Computed values

r²SCAN+rVV10 predicts that YCu3Ga2 (space group P63/mmc) has a theoretical band gap of 0.00 eV. r²SCAN+SOC gives HgSbAs(11-20) surface (space group #156) (film 9.9 angstroms in thickness) a theoretical band gap of 0.57 eV. HSE06+D3(BJ) predicts that a 2D sheet of HfTiSnS6 (space group #146) (1 layer thick) has a theoretical band gap of 1.36 eV. HISS gives Fe4Co6NiPd5 (space group P-1) a theoretical band gap of 0.00 eV. r²SCAN predicts that the (110) face of YbBr2 (ytterbium(II) bromide) (space group #58) (film 9.3 angstroms in thickness) (remark: doubtful: two programs disagree under PBEsol; 4f levels left out) has a theoretical band gap of 4.98 eV. HSE06 predicts that Fe2Ir(010) surface (space group #63) (film 13.2 angstroms in thickness) (remark: not the ground state) has a theoretical band gap of 0.00 eV. HISS predicts that Fe5Al3 (space group #65) has a theoretical band gap of 0.00 eV. DD-PBE0 predicts that K2PbW2O8 (space group #166) has a theoretical band gap of 6.19 eV.